DFT results

We ran DD-PBE0 on HSE06 geometries on Y on Al's site next to interstitial N in wurtzite AlN (P63mc) (charge 0, spin 1/2, about Cs symmetry, nucleus: N with 4 Al at 1.85 to 1.91 Å, 2.72 Å from the atom with the most spin, mean of 2 alike) and found that its a_iso(¹⁴N) is 1.49 MHz, its ¹⁴N dipolar HFCC A_dip (A∥ = A_iso + 2A_dip) is 0.67 MHz, its ¹⁴N nuclear quadrupole coupling constant is -0.71 MHz and its net unpaired spin inside the atomic Voronoi polyhedron is 0.010 electrons.